Compound; Space group; System; Theory; Remark; Result
2H-WSe₂; P6₃/mmc; pair made of nitrogen substituting for selenium and niobium substituting for tungsten, 2H polytype, at the measured lattice, charge -1, Cs symmetry, local vibrational mode: the 3rd highest of 3; DFT-PBEsol; -; wave number within the harmonic approximation 555 1/cm
sapphire (Al₂O₃); -; pair made of carbon substituting for aluminum and carbon substituting for aluminum, charge +4, Ci symmetry, local vibrational mode: the highest of 6, shared by the defect's C and C; DFT (r2SCAN); its lab check passed, but had no case like this; "wave number within the harmonic approximation 1499 1/cm; harmonic LVM frequency ω of the doubly ¹³C-labeled defect (both ¹²C replaced) 1457 1/cm"
(0001) surface of β-Si₃N₄ bearing 6.0 OH and 6.0 NH per square nanometer; -; "band of the O-H stretch of hydrogen-bonded OH bonded to Si (the lower in wavenumber of 2 such; one mode per cell) at the reacting site after the step O-H* + Hf(NMe2)4 → O-Hf(NMe2)3* + HNMe2, 1.5 nm² cell"; DFT-PBEsol; "such values missed their lab check in r2SCAN+rVV10; the product may have lower forms"; wave number (harmonic) 3110 1/cm
aminated monoclinic HfO2(001), with 3.8 bridging NH2 and 3.8 bridging OH per nm²; -; band of the symmetric Si-C stretch of CH3 bonded to Si (one mode per cell) at the reacting site after the step N-H* + SiMe3(NMe2) → N-SiMe3* + HNMe2, 1.1 nm² cell; DFT-PBEsol; "such values missed their lab check in r2SCAN+rVV10; the product may have lower forms"; wave number (harmonic) 608 1/cm
α-cristobalite SiO₂(101) with a trimethylsiloxy grafting density of 2.4 nm⁻² and 2.4 OH groups per nm²; -; "band of the rock of CH3 bonded to Si (the highest in wavenumber of 3 such; 3 modes per cell) at the reacting site after the step O-H* + SiMe3(NMe2) → O-SiMe3* + HNMe2, 1.6 nm² cell"; rev-vdW-DF2; "such values missed their lab check in r2SCAN+rVV10; one of several forms of this termination; the product may have lower forms"; intensity-weighted ⟨ν̃_harm⟩ 843 1/cm
otherwise H-covered Si(110); -; band of the Si-H stretch of SiH bonded to Ge and two Si (one mode per cell) at the reacting site after the step SiHCl3(g) → SiHCl2* + Cl* (at two bonded surface atoms (bare Ge and bare Ge)), 1.3 nm² cell; rev-vdW-DF2; the product may have lower forms; wave number (harmonic) 2106 1/cm
Ge; -; pair made of the fluorine interstitial and the oxygen interstitial, at the measured lattice, charge -1, Cs symmetry, local vibrational mode: the 2nd highest of 2; RPBE; the cell may be too small; harmonic vibrational frequency (64-site supercell, single k-point) 444 1/cm
clean Ru(0001); -; "band of the antisymmetric stretch of H bonded to B and Ru (the higher in wavenumber of 2 such; one mode per cell) at the reacting site after the step BH3 → BH2* + H*, 1.0 nm² cell"; r2SCAN+rVV10; "such values missed their lab check in r2SCAN+rVV10; the product may have lower forms"; "wave number (harmonic) 1157 1/cm; harmonic wavenumber with deuterium substituted for hydrogen 836 1/cm"
GaN; -; pair made of lithium substituting for gallium and phosphorus substituting for nitrogen, charge -2, C3v symmetry, local vibrational mode: the highest of 7, mostly of atoms other than the defect's Li; HSE06 at r2SCAN's lattice; may lie within the host's longitudinal optical band; wave number within the harmonic approximation 776 1/cm
clean Mo(110); -; band of the Si-H stretch of SiH bonded to three Mo (2 modes per cell) at the reacting site after the step Si2H6 → SiH3* + SiH3*, 1.1 nm² cell; rev-vdW-DF2; "such values missed their lab check in r2SCAN+rVV10; the product may have lower forms"; intensity-weighted ⟨ν̃_harm⟩ 2124 1/cm
amorphous InGaZnO₄ surface model (OH coverage = 6.9 nm⁻²); -; "band of the O-H stretch of OH bonded to Ga (mixed with the O-H stretch of OH bonded to In and Zr; one mode per cell) at the reacting site after the step O-ZrCl3* + H2O → O-ZrCl2(OH)* + HCl (earlier: ZrCl4 binds at O-H and loses Cl as HCl), 1.2 nm² cell"; r2SCAN+rVV10; "such values missed their lab check in r2SCAN+rVV10; one small patch, and a learned potential made the glass; other bonds also changed, which the equation doesn't show; the product may have lower forms"; "wave number (harmonic) 3811 1/cm; anharmonic vibrational frequency in the Morse approximation 3625 1/cm; harmonic wavenumber with deuterium substituted for hydrogen 2775 1/cm"
alpha-SnO; -; pair made of fluorine substituting for oxygen and nitrogen substituting for oxygen, charge 0, C2 symmetry, local vibrational mode: the only one; DFT (r2SCAN); its lab check passed, but had no case like this; "wave number within the harmonic approximation 581 1/cm; harmonic vibrational frequency (72-site supercell, single k-point) 574 1/cm; harmonic vibrational frequency with the defect's ¹⁴N replaced by ¹⁵N 568 1/cm"
molybdenite (MoS₂); P6₃/mmc; pair made of a molybdenum vacancy and the hydrogen interstitial, 2H polytype, at the measured lattice, charge -3, Cs symmetry, local vibrational mode: the 3rd highest of 3, a bend or wag of H across its bond to S; RPBE; the structure may be metastable in r2SCAN; wave number within the harmonic approximation 637 1/cm
otherwise hydrogen-covered (11-20) face of 4H-SiC; -; "band of the Si-H stretch of SiH bonded to three C (the higher in wavenumber of 2 such; 2 modes per cell) beside the reacting site before the step SiH4(g) → SiH3* + H* (at two bonded surface atoms (bare Si and bare C)), 1.1 nm² cell"; DFT-PBEsol; -; intensity-weighted ⟨ν̃_harm⟩ 2127 1/cm
HfSiO₄; I4₁/amd; pair made of nitrogen substituting for oxygen and an oxygen vacancy, charge +3, C1 symmetry, local vibrational mode: the 2nd highest of 2, in a phonon gap; DFT (r2SCAN); its lab check passed, but had no case like this; "wave number within the harmonic approximation 759 1/cm; harmonic vibrational frequency with the defect's ¹⁴N replaced by ¹⁵N 741 1/cm"
rutile GeO2; P42/mnm; Ga on Ge's site next to N on O's site, charge +4, C1 symmetry, local vibrational mode: the 2nd highest of 2 found about its light atoms, mainly a stretch of O-N; HSE06 at r2SCAN's lattice; its lab check passed, but had no case like this; wave number within the harmonic approximation 1302 1/cm
hydroxylated hexagonal La2O3(0001), with 10.0 OH per nm²; -; band of the O-H stretch of OH bonded to three La (3 modes per cell) at the reacting site after the step O-H* + MoO2Cl2 → O-MoO2Cl* + HCl, 1.2 nm² cell; r2SCAN+rVV10; "such values missed their lab check in r2SCAN+rVV10; one of several forms of this termination; the product may have lower forms"; "intensity-weighted ⟨ν̃_harm⟩ 3784 1/cm; anharmonic vibrational frequency in the Morse approximation 3596 1/cm; harmonic wavenumber with deuterium substituted for hydrogen 2754 1/cm"
MgO; Fm-3m; B on Mg's site, charge -1, C4v symmetry, local vibrational mode: the only one, mainly a stretch of O-B; PBEsol at r2SCAN's lattice; its lab check passed, but had no case like this; wave number within the harmonic approximation 1003 1/cm